Simulation summary

We ran r²SCAN on the (1 0 1) face of RhCu₄Zn₅ intermetallic (space group P4/mmm) (11.6 Å thick film) (remark: doubtful) and found that its N(E) within ~0.2 eV of EF is 0.300 states/eV per atom.
We ran vdW-DF-cx on the (1 0 0) face of hafnium cobalt silicide (HfCoSi₃) (space group Cmmm) (7.6 Å thick film) and found that its calculated band gap is 0.0 eV.
When platinum selenide (Pt₃Se₄) (space group I4₁/amd) is calculated with GGA-PBEsol, the a is 7.392 Å and the c is 10.49 Å.
We ran r²SCAN on ScO₂ (scandium dioxide) (space group C2/m) and found that its formation enthalpy is -3.2 eV per atom.
We ran MS0 on a neutral Ga vacancy (next to 1 Ga and 3 P) in Ga3P2As (space group C2/m) (36-atom cell) (remark: doubtful: the moment doesn't fit the electron count, so bands are partly filled on this k-mesh) and found that its total magnetization of the cell is 0.510 μ_B and its largest atomic spin magnetic moment is 0.064 μ_B.
We ran GGA-PBEsol on the (101̄0) face of Zr₂Si (dizirconium silicide) (space group P6̄2m) (12.7 Å thick film) and found that its work function is 3.7 eV.
We ran r2SCAN+SOC on a Sb_{Ti} center in NiAs-type titanium monosulfide (1 out of 18) and found that its substitution energy E_sub is 5.5 eV.
When cobalt nickel phosphide (Co₃NiP₄) (space group Pm) is calculated with LDA, the N(E) within ~0.4 eV of EF is 0.561 states/eV per atom.